DFT results

* K(110) on a ZrO2(−111) (baddeleyite type) substrate: r2SCAN+rVV10 (remark: this method failed a lab check: a work of adhesion's change between two substrates) ideal work of separation 0.49 J/m2, W_adh (upper limit 2 × metal surface energy) 0.26 J/m2, angle of contact 0 °
* TiB(101) on a Rb2S3(110) substrate: r2SCAN+rVV10 with HSE06 band edges (remark: this method failed a lab check: a barrier's change between two metals on one substrate) n-SBH 2.00 eV, p-SBH 0.40 eV
* ZrO2 covered by largely disordered AlBa, with 4.5 O/nm² at the interface: DFT-r2SCAN (remark: a learned potential made the glass) vacuum WF of the gate electrode with the dielectric removed 2.625 eV
* P63/mmc InSe(0001) on Pnnm RuAs2(010): r2SCAN+rVV10 ideal work of separation 0.27 J/m2, minimum distance across the interface d_min 3.27 Å, interface dipole Δ -0.05 eV
* As(0001) contact to 1L-InSe: r2SCAN+rVV10 with HSE06 band edges (remark: this method failed a lab check: a barrier's change between two contacts, against spectra) n-SBH 0.562 eV, p-SBH 1.85 eV
* TaNi2(110)/AlP(110) junction: r2SCAN+rVV10 (remark: this method failed a lab check: work of separation) ideal work of separation 2.56 J/m2
* ScP on GaN(000-1): r2SCAN with HSE06 band edges (remark: this method failed its lab check) n-SBH 0.10 eV, p-SBH 3.05 eV
* Al2O3 covered by GaOs: r2SCAN with HSE06 band edges (remark: a learned potential made the glass; doubtful) p-SBH 4.305 eV
* In(101)/SrMg2As2(0001) junction: r2SCAN+rVV10 (remark: this method failed a lab check: work of separation) ideal work of separation 0.76 J/m2
* Ca3WO6(010)/Bi2SiO5(110) heterointerface: r2SCAN+rVV10 with HSE06 band edges band offset VBM(Ca3WO6) − VBM(Bi2SiO5) -0.76 eV
* TiPt3 on AlGaAs2(110): r2SCAN with HSE06 band edges (remark: this method failed its lab check) n-SBH 0.74 eV, p-SBH 1.00 eV
* Nb3Ga on O-terminated diamond(110): r2SCAN with HSE06 band edges (remark: this method failed its lab check) n-SBH 3.23 eV, p-SBH 2.07 eV
* tetragonal YSi2(001) on a B6O(0001) substrate: r2SCAN+rVV10 with HSE06 band edges (remark: this method failed a lab check: a barrier's change between two metals on one substrate) n-SBH 0.16 eV, p-SBH 2.64 eV
* P21/c La2Si2O7(001) on Fm-3m Al(100): r2SCAN+rVV10 (remark: an idealized interface; this method failed its lab check) inverse interface capacitance 1/Ci (ions relaxed) 2.0 m²/F, additional equivalent oxide thickness (EOT) including ionic relaxation 0.7 Å
* Tl(0001) contact to 1L-MoSe2: r2SCAN+rVV10 with HSE06 band edges (remark: this method failed a lab check: a barrier's change between two contacts, against spectra) n-SBH 0.335 eV, p-SBH 1.47 eV
* Pt2Si on BAs(001): DFT-r2SCAN interfacial energy γ 0.82 J/m2